Relaxed structures from a DFT study of Co substituting for Si at the coincidence interface of tetragonal MoSi2(110) with β-Si3N4(0001)

They can include metastable forms and reference structures, such as a clean host or a free molecule. Learned potentials proposed many of the starting structures, and made any amorphous part.

A slab (CoMo18N32Si59, net moment 1 μB), relaxed in r2SCAN with the first 23 atoms held:
110
Lattice="6.7653 3.9183 0 -6.7868 3.9183 0 0 0 36.77" pbc="T T F"
N -0.237 2.461 15.292
N -4.623 2.764 15.269
Si 3.913 4.116 15.349
N -2.154 6.42 15.278
Si 1.504 2.248 15.356
Si 1.093 5.274 15.412
N 2.167 3.876 15.477
N 2.047 1.276 16.677
Si -4.085 3.576 16.692
N 4.467 5.071 16.654
Si -1.153 2.476 16.771
N -2.33 3.887 16.775
N 0.05 5.395 16.824
Si -1.728 5.633 16.766
Si 1.743 1.267 18.424
Si 4.189 4.919 18.395
Si -0.14 4.968 18.615
Si -2.494 3.752 18.793
Mo 1.912 6.416 18.927
Mo -0.333 2.449 19.139
Si 2.005 3.74 19.099
Si 6.443 3.812 19.066
Mo -2.563 6.351 19.054
Co -0.087 7.206 6.267
N 2.185 3.9 6.527
N -0.252 2.273 6.717
N -4.942 2.965 6.739
Si 4.017 4.065 6.689
Si 1.176 5.334 6.819
N -1.844 6.555 6.752
Si 1.33 2.476 6.989
Si -1.305 2.431 8.049
N -2.368 3.874 7.972
Si -4.135 3.715 8.06
Si -1.613 5.478 8.079
N 2.066 1.479 8.165
N 4.339 4.985 8.151
N 0.133 5.136 8.208
N -4.644 2.866 9.549
Si 1.446 2.263 9.631
N -0.323 2.394 9.562
N 2.177 3.87 9.581
Si 3.944 4.051 9.571
Si 1.136 5.3 9.622
N -2.085 6.358 9.555
N 1.944 1.382 11.036
Si -1.305 2.433 10.998
Si -4.109 3.684 10.995
N -2.348 3.87 10.987
N 4.434 4.906 11.014
N 0.137 5.314 11.05
Si -1.628 5.492 11.001
N -0.31 2.424 12.443
N -4.618 2.831 12.437
N -2.111 6.362 12.441
Si 1.454 2.251 12.475
N 2.171 3.87 12.497
Si 3.936 4.059 12.459
Si 1.123 5.301 12.495
N 1.958 1.38 13.896
Si -1.289 2.446 13.891
Si -4.108 3.678 13.872
N -2.346 3.876 13.931
N 4.436 4.93 13.882
N 0.124 5.31 13.935
Si -1.637 5.504 13.888
Si -3.725 3.096 21.124
Si 5.3 3.09 21.207
Si -3.715 5.696 21.214
Si 0.801 5.722 21.202
Mo 0.811 0.474 21.287
Si -1.464 1.789 21.258
Si 0.808 3.096 21.255
Mo -1.458 4.402 21.269
Mo 3.051 4.418 21.292
Si 1.937 1.135 23.499
Mo -0.324 2.443 23.523
Mo 4.193 2.444 23.516
Si -2.575 3.757 23.458
Si 1.945 3.759 23.477
Si 6.461 3.754 23.472
Si -0.339 5.051 23.477
Si 4.181 5.056 23.512
Mo 1.93 6.367 23.507
Si 0.808 5.715 25.742
Mo 0.811 0.491 25.753
Si -1.442 1.793 25.761
Si 3.074 1.795 25.756
Si -3.716 3.095 25.766
Si 0.805 3.099 25.769
Si 5.324 3.092 25.764
Mo -1.448 4.408 25.755
Mo 3.065 4.397 25.754
Mo 1.958 6.38 27.949
Si 1.932 1.121 28.042
Mo -0.317 2.421 27.997
Mo 4.18 2.457 27.997
Si -2.55 3.768 28.034
Si -0.319 5.061 28.044
Si 4.171 5.054 28.044
Si 1.917 3.782 28.059
Si -0.316 7.636 28.058
Si -3.668 3.119 30.213
Mo -5.996 4.328 30.195
Mo -1.404 4.431 30.183
Mo 2.987 4.417 30.197
Si -1.445 1.798 30.253
Si 3.079 1.786 30.253
Si 0.798 2.971 30.287
Si 5.212 3.148 30.289

A slab (CoMo18N32Si59, net moment 1.1 μB), relaxed in r2SCAN with the first 23 atoms held:
110
Lattice="6.7653 3.9183 0 -6.7868 3.9183 0 0 0 36.77" pbc="T T F"
N -0.237 2.461 15.292
N -4.623 2.764 15.269
Si 3.913 4.116 15.349
N -2.154 6.42 15.278
Si 1.504 2.248 15.356
Si 1.093 5.274 15.412
N 2.167 3.876 15.477
N 2.047 1.276 16.677
Si -4.085 3.576 16.692
N 4.467 5.071 16.654
Si -1.153 2.476 16.771
N -2.33 3.887 16.775
N 0.05 5.395 16.824
Si -1.728 5.633 16.766
Si 1.743 1.267 18.424
Si 4.189 4.919 18.395
Si -0.14 4.968 18.615
Si -2.494 3.752 18.793
Mo 1.912 6.416 18.927
Mo -0.333 2.449 19.139
Si 2.005 3.74 19.099
Si 6.443 3.812 19.066
Mo -2.563 6.351 19.054
Co -3.619 4.772 6.206
N 2.169 3.93 6.49
Si 1.387 2.204 6.638
N -0.241 2.424 6.675
N -4.596 2.907 6.688
N -2.306 6.251 6.696
Si 3.827 3.832 6.905
Si 1.393 5.402 6.917
Si -1.232 2.41 8.002
N -2.331 3.84 8.029
N 4.438 4.877 8.108
N 0.167 5.32 8.123
Si -1.614 5.462 8.081
N 1.981 1.377 8.177
Si -4.124 3.668 8.171
N -0.322 2.406 9.549
N 2.187 3.863 9.534
Si 1.439 2.239 9.572
N -4.614 2.813 9.609
Si 3.963 4.028 9.593
Si 1.135 5.288 9.623
N -2.068 6.34 9.558
N 1.94 1.385 11.02
Si -1.297 2.435 10.989
Si -4.109 3.69 11.029
N -2.35 3.865 10.996
N 4.447 4.901 11.008
N 0.137 5.292 11.038
Si -1.627 5.478 11.012
N -0.309 2.426 12.436
N -2.105 6.361 12.438
Si 1.455 2.248 12.463
N -4.625 2.83 12.451
N 2.177 3.869 12.479
Si 3.941 4.058 12.461
Si 1.126 5.294 12.496
N 1.959 1.384 13.889
Si -1.286 2.447 13.892
Si -4.11 3.68 13.883
N -2.347 3.876 13.927
N 4.438 4.93 13.877
N 0.124 5.304 13.929
Si -1.637 5.502 13.894
Si -3.724 3.097 21.123
Si 5.3 3.092 21.207
Si -3.714 5.697 21.215
Si 0.802 5.724 21.203
Mo 0.812 0.476 21.286
Si -1.463 1.79 21.259
Si 0.809 3.097 21.255
Mo -1.456 4.403 21.269
Mo 3.052 4.419 21.291
Si 1.939 1.137 23.499
Mo -0.322 2.444 23.523
Mo 4.195 2.446 23.516
Si -2.573 3.759 23.459
Si 1.947 3.761 23.477
Si 6.463 3.756 23.472
Si -0.337 5.053 23.477
Si 4.183 5.058 23.512
Mo 1.933 6.369 23.507
Si 0.811 5.717 25.743
Mo 0.814 0.493 25.753
Si -1.439 1.795 25.761
Si 3.077 1.798 25.756
Si -3.713 3.098 25.766
Si 0.808 3.102 25.769
Si 5.327 3.095 25.764
Mo -1.445 4.41 25.755
Mo 3.068 4.399 25.755
Mo 1.962 6.382 27.949
Si 1.936 1.124 28.042
Mo -0.313 2.424 27.997
Mo 4.184 2.46 27.997
Si -2.547 3.771 28.034
Si -0.316 5.064 28.044
Si 4.175 5.057 28.044
Si 1.921 3.785 28.06
Si -0.312 7.639 28.059
Si -3.664 3.122 30.212
Mo -5.992 4.331 30.195
Mo -1.4 4.434 30.183
Mo 2.991 4.42 30.197
Si -1.441 1.801 30.253
Si 3.083 1.789 30.253
Si 0.802 2.974 30.287
Si 5.216 3.15 30.289

A slab (CoMo18N32Si59, net moment 1 μB), relaxed in r2SCAN with the first 23 atoms held:
110
Lattice="6.7653 3.9183 0 -6.7868 3.9183 0 0 0 36.77" pbc="T T F"
N -0.237 2.461 15.292
N -4.623 2.764 15.269
Si 3.913 4.116 15.349
N -2.154 6.42 15.278
Si 1.504 2.248 15.356
Si 1.093 5.274 15.412
N 2.167 3.876 15.477
N 2.047 1.276 16.677
Si -4.085 3.576 16.692
N 4.467 5.071 16.654
Si -1.153 2.476 16.771
N -2.33 3.887 16.775
N 0.05 5.395 16.824
Si -1.728 5.633 16.766
Si 1.743 1.267 18.424
Si 4.189 4.919 18.395
Si -0.14 4.968 18.615
Si -2.494 3.752 18.793
Mo 1.912 6.416 18.927
Mo -0.333 2.449 19.139
Si 2.005 3.74 19.099
Si 6.443 3.812 19.066
Mo -2.563 6.351 19.054
Co 0.384 0.231 6.281
N 2.135 3.859 6.528
N -0.274 2.065 6.741
Si 1.07 5.361 6.696
N -1.996 6.501 6.721
Si 1.391 2.267 6.809
N -4.938 2.966 6.75
Si 3.795 3.834 6.991
N -2.349 3.854 7.967
Si -1.325 2.403 8.06
Si -4.116 3.705 8.073
Si -1.625 5.494 8.051
N 2.092 1.47 8.198
N 4.278 4.974 8.166
N 0.113 5.186 8.161
N -0.333 2.384 9.548
Si 1.444 2.258 9.611
N -4.636 2.857 9.552
N 2.163 3.872 9.583
Si 3.921 4.043 9.632
Si 1.12 5.31 9.582
N -2.085 6.365 9.563
N 1.933 1.385 11.033
Si -1.306 2.444 10.999
Si -4.117 3.687 10.994
N -2.352 3.874 10.986
N 4.433 4.915 11.034
N 0.138 5.311 11.032
Si -1.626 5.493 11
N -0.311 2.431 12.441
N -4.622 2.832 12.436
N -2.109 6.364 12.443
Si 1.454 2.251 12.472
N 2.173 3.87 12.497
Si 3.936 4.059 12.474
Si 1.122 5.3 12.483
N 1.956 1.381 13.895
Si -1.288 2.45 13.892
Si -4.111 3.678 13.871
N -2.348 3.877 13.93
N 4.438 4.932 13.888
N 0.125 5.308 13.93
Si -1.635 5.503 13.888
Si -3.724 3.096 21.123
Si 5.3 3.091 21.207
Si -3.714 5.696 21.215
Si 0.802 5.723 21.203
Mo 0.812 0.475 21.287
Si -1.463 1.79 21.259
Si 0.809 3.096 21.254
Mo -1.457 4.402 21.269
Mo 3.052 4.419 21.291
Si 1.938 1.136 23.499
Mo -0.323 2.443 23.523
Mo 4.194 2.445 23.516
Si -2.574 3.758 23.459
Si 1.946 3.76 23.476
Si 6.462 3.755 23.472
Si -0.338 5.052 23.477
Si 4.183 5.057 23.511
Mo 1.932 6.368 23.507
Si 0.81 5.716 25.742
Mo 0.813 0.492 25.752
Si -1.44 1.794 25.761
Si 3.076 1.796 25.756
Si -3.714 3.096 25.766
Si 0.806 3.1 25.769
Si 5.326 3.093 25.764
Mo -1.446 4.409 25.755
Mo 3.067 4.398 25.754
Mo 1.96 6.381 27.949
Si 1.934 1.123 28.042
Mo -0.315 2.422 27.997
Mo 4.182 2.458 27.997
Si -2.549 3.769 28.034
Si -0.317 5.062 28.043
Si 4.173 5.056 28.044
Si 1.919 3.783 28.059
Si -0.314 7.637 28.058
Si -3.666 3.121 30.212
Mo -5.994 4.33 30.195
Mo -1.402 4.432 30.182
Mo 2.989 4.418 30.197
Si -1.443 1.8 30.253
Si 3.081 1.787 30.252
Si 0.8 2.972 30.287
Si 5.214 3.149 30.289
